{"formula": "monoclinic ZrTaVSi6", "sg": "P2, No. 3", "xc": "MS2", "remark": "doubtful: it includes the strain energy of another functional's geometry", "mixing energy relative to ZrTa2Si6 and ZrV2Si6 in the C222 structure [meV/atom]": 6.806}